Crystal, Space group, Method, Remark, Result
Co2Pt3Ni2, Cm, EAM (force field), without LO-TO splitting, ω_max(Γ) 270 cm⁻¹
Al5P2As3, I-4m2, PET-MAD-S 1.6 (machine-learned potential), -, formation enthalpy -0.66 eV atom⁻¹